First-principles data

1. Cs2SeCl6 in Fm-3m, (110) surface, 3.6 Å film: r2SCAN calculated lowest direct band-gap energy E_dir 3.351 eV
2. BaSrCrO4 (010) in P2_1/m, No. 11, thickness t = 11.5 Å: r2SCAN surface energy per unit area 0.58 J m⁻²
3. Hf3TaRu2 in P4/mmm, neutral Ta vacancy, 24-atom cell: HSE06 density of states N(E) averaged over approximately EF ± 0.4 eV 0.454 states/eV per atom
4. PtPd in P-6m2, (11-20) surface, 9.5 Å film: PBEsol calculated band gap 0.00 eV
5. Nb2Fe3Co in R-3m, No. 166: HSE06 density of states N(E) averaged over approximately EF ± 0.4 eV 0.640 states/eV per atom, spin polarization near EF 55.00 %, largest on-site spin moment 3.188 μB
6. CaMg2Rh in Pnma, No. 62, neutral rhodium vacancy defect (Vac_{Rh}), 32-site supercell: r2SCAN density of states N(E) averaged over approximately EF ± 0.4 eV 0.490 states/eV per atom
7. Ni4AgIn in F-43m, No. 216, cobalt dopant on a nickel site (Co_{Ni}), 1-in-16 replacement: r2SCAN density of states N(E) averaged over approximately EF ± 0.4 eV 0.886 states/eV per atom, spin polarization near EF -43.17 %, total spin magnetic moment of the cell 8.739 μB, largest on-site spin moment 1.987 μB
8. TiCr2Mn in F-43m, No. 216, vanadium dopant on a chromium site (next to 4 Cr and 4 Ti), 1-in-16 replacement: HSE03 density of states N(E) averaged over approximately EF ± 0.4 eV 0.690 states/eV per atom
9. ScIn2GaN4 in Cm: HSE06 calculated maximum gap around the Fermi energy 2.196 eV, calculated highest occupied to lowest unoccupied eigenvalue gap 2.196 eV
10. Ba4PBiO in I4mm, No. 107: HISS+SOC calculated lowest direct band-gap energy E_dir 0.862 eV, mh* (harmonic average over directions) 0.268 m_0
11. Ru2Al3 in I4/mmm, No. 139: rev-vdW-DF2 density of states N(E) averaged over approximately EF ± 0.4 eV 0.334 states/eV per atom
12. Cu3FeSe4 in P-43m, No. 215, neutral selenium vacancy defect (Vac_{Se}), 32-atom supercell, elemental reference states: r2SCAN ΔEf 2.06 eV
13. Ga7P2As2Sb3 in Cm, neutral Ga-on-Sb antisite (site 2 of 3), 28-atom cell, from the pure elements: PBEsol+D3(BJ) (remark: doubtful: it includes the strain energy of another functional's geometry) ΔEf 1.09 eV
14. CaMnRuSi2 in I-4m2, No. 119: PET-OMat-S (machine-learned potential) incompressibility 105 GPa
15. L12 Ni3Al (311), thickness t = 6.4 Å: r2SCAN (remark: doubtful) work function Φ 4.44 eV
16. Li2MnTeO6 (100) in C2, No. 5, thickness t = 9.5 Å: HSE06 largest on-site spin moment 2.723 μB
17. FePdP (100) in P4/nmm, No. 129, thickness t = 5.4 Å: r2SCAN surface energy per unit area 1.32 J m⁻²
18. SrLaCu2As2 in P-3m1, No. 164, tantalum dopant on a strontium site (Ta_{Sr}), 1-in-4 replacement: SG4 (remark: doubtful: it includes the strain energy of another functional's geometry) substitution energy E_sub 4.17 eV
19. NbRh, (001) film, about 11 Å thick, with V for the outermost Nb: HISS (remark: doubtful) work function Φ 4.03 eV
20. Sc5Sb4Se in Immm, (100) surface, 8.1 Å film: r2SCAN density of states N(E) averaged over approximately EF ± 0.2 eV 0.481 states/eV per atom
21. LiGaSi (110) in F-43m, No. 216, thickness t = 22.6 Å: HSE06 (remark: doubtful: so small a gap may close between the k-points) calculated band gap 0.07 eV
22. TaPt9Cu2 in P4/mmm, neutral Pt vacancy (site 1 of 4), 24-atom cell, from the pure elements: r2SCAN ΔEf 1.51 eV
23. La2GeI2 in R-3m, No. 166, phosphorus dopant on a germanium site (P_{Ge}), 1-in-7 replacement: r2SCAN-L calculated maximum gap around the Fermi energy 0.468 eV, calculated highest occupied to lowest unoccupied eigenvalue gap 0.000 eV
24. Y5InAl4 in P4/mmm, (110) surface, 7.6 Å film: r2SCAN avg. NN distance rNN 3.128 angstrom, geometric slab thickness excluding atomic radii 5.446 angstrom, shortest interatomic distance 3.073 angstrom
25. Hf2MoPtSi2 (100) in Pmn2_1, No. 31, thickness t = 11.1 Å: r2SCAN avg. NN distance rNN 2.534 angstrom, geometric slab thickness excluding atomic radii 9.587 angstrom, shortest interatomic distance 2.351 angstrom
26. Ti8FeCoRh2 in I4/mmm, No. 139: r2SCAN volume 14.7 Å³ per atom
27. ScZrRuFe in F-43m: HSE06 (remark: doubtful: it includes the strain energy of another functional's geometry) formation energy from the elements -0.28 eV atom⁻¹
28. NiGeO3 in R-3, (0001) surface, 9.1 Å film: PBEsol surface energy per unit area 0.83 J m⁻²
29. MgY2S3 (11-20) in P-3m1, No. 164, thickness t = 7.6 Å: MS0 (remark: doubtful: it includes the strain energy of another functional's geometry) surface energy per unit area 1.00 J m⁻²
30. CoAg3Cu2 in P3m1, (11-20) surface, 4.1 Å film: BEEF-vdW spin polarization near EF -33.87 %, largest on-site spin moment 1.883 μB
31. LaRu2GeSi (100) in I4mm, No. 107, thickness t = 8.5 Å: LDA work function Φ 4.44 eV
32. InGaAs2 in P-4m2: HSE06 lattice parameter along the a axis 4.161 angstrom, unit cell dimension c 11.84 angstrom, mass density 5.416 g/cm3, avg. NN distance rNN 2.537 angstrom, shortest interatomic distance 2.489 angstrom